Computed values

At the DFT-PBEsol level, ordered PtGe0.5Si0.5 (space group Pmc21) (+1% (001) biaxial strain) shows a longest Si bond length in the first coordination shell of 2.959 Å and a strain perpendicular to the (001) plane of -0.961 %.
At the DFT-PBEsol level, FeB-type titanium monosilicide (space group Pnma) (+1% (100) biaxial strain) shows a longest Si bond length in the first coordination shell of 2.740 Å and a strain perpendicular to the (100) plane of -0.845 %.
According to DFT-PBE, ordered Zr0.5Ti0.5GeSi (space group F222) (-0.75% (001) biaxial strain) has a longest Si bond length in the first coordination shell of 2.932 Å and a strain perpendicular to the (001) plane of 0.222 %.
According to DFT-PBE, ordered PtGe0.375Si0.625 (space group Pm) (-1% (001) biaxial strain) has a longest Si bond length in the first coordination shell of 2.929 Å and a strain perpendicular to the (001) plane of 1.082 %.
At the DFT-PBEsol level, Zn2GeSiN4 (space group Pc) (+2.4% uniaxial strain along [001]) shows a longest Si bond length in the first coordination shell of 1.784 Å and a mean strain normal to the load axis of -0.575 %.
At the DFT-PBEsol level, PtCoGeSi (space group Pm) (-1.5% (100) biaxial strain) shows a longest Si bond length in the first coordination shell of 2.750 Å and a strain perpendicular to the (100) plane of 1.493 %.
According to DFT-PBE, ordered Hf0.25Ti0.75Si (space group Pm) (-3% (001) biaxial strain) has a longest Si bond length in the first coordination shell of 2.868 Å and a strain perpendicular to the (001) plane of 2.837 %.
At the DFT (r2SCAN) level, Ti2IrPdSi4 (space group Pm) (-3% biaxial strain in the (001) plane) shows a longest Si bond length in the first coordination shell of 3.166 Å and a strain perpendicular to the (001) plane of 5.439 %.
At the DFT (r2SCAN) level, WTi3Si4 (space group Pmm2) (-1% axial strain in the [001] direction) shows a longest Si bond length in the first coordination shell of 3.025 Å and a mean strain normal to the load axis of 0.348 %.
At the DFT (r2SCAN) level, sodium zinc orthosilicate (space group Pc) (+2.4% (001) biaxial strain) shows a longest Si bond length in the first coordination shell of 1.648 Å and a strain perpendicular to the (001) plane of -2.751 %.
At the DFT-PBE level, LaTiFe4Si4 (space group C2/m) (+3% axial strain in the [010] direction) shows a longest Si bond length in the first coordination shell of 2.473 Å and a mean strain normal to the load axis of -0.960 %.
According to DFT-PBE, SnSiO4 (space group C2) (at 1.5 GPa) has a longest Si bond length in the first coordination shell of 1.643 Å and a (V − V_0)/V_0 of -7.612 %.
According to DFT (r2SCAN), Si8CGe7 (space group C2) (+1.5% biaxial strain in the (001) plane) has a longest Si bond length in the first coordination shell of 2.434 Å.
At the DFT (LDA) level, SnSi2Ge3 (space group Imm2) (-3% axial strain in the [010] direction) shows a longest Si bond length in the first coordination shell of 2.406 Å and a mean strain normal to the load axis of 0.635 %.
According to DFT (r2SCAN), ordered W0.25Mo0.75Si2 (space group C2/m) (-0.8% (001) biaxial strain) has a longest Si bond length in the first coordination shell of 2.627 Å and a strain perpendicular to the (001) plane of 0.356 %.
At the DFT-PBE level, Ta7WC6Si2 (space group Cm) (+1.6% axial strain in the [001] direction) shows a longest Si bond length in the first coordination shell of 2.610 Å and a mean strain normal to the load axis of -0.545 %.